DFT (r2SCAN) gives Cu at the coincidence interface of Rh(111) with Ti(0001) (one solute atom per 1.00 nm², matched at 16:13 surface cells, rotated by 13.9°, Ti strained by 1.6% and 1.6%) (remark: not checked against measurements; an idealized interface, with no sites tried inside the Ti; a lower structure may exist; the conductor would break within itself first) a ΔE_seg (free surface) for a solute moving from a bulk Rh substitutional site onto the Rh fracture surface, negative if bound of -0.39 eV.
DFT (r2SCAN) gives Zn at the coincidence interface of Rh(111) with N-terminated WC-type TaN(0001) (one solute atom per 1.00 nm², matched at 16:13 surface cells, rotated by 13.9°, TaN strained by 1.5% and 1.5%) (remark: not checked against measurements; an idealized interface, with no sites tried inside the TaN; the host has moments that may be an artifact; the fracture surfaces are metastable) a ΔE_seg (free surface) for a solute moving from a bulk Rh substitutional site onto the Rh fracture surface, negative if bound of -0.58 eV.
DFT (r2SCAN) predicts that Ge at the coincidence interface of Rh(111) with Ti-terminated TiN(111) (one solute atom per 1.00 nm², matched at 16:13 surface cells, rotated by 13.9°, TiN strained by -0.4% and -0.4%) (remark: not checked against measurements; an idealized interface, with no sites tried inside the TiN; the conductor would break within itself first) has a free-surface segregation energy of a solute from a substitutional site in bulk Rh to the TiN fracture surface (negative if bound) of -0.01 eV.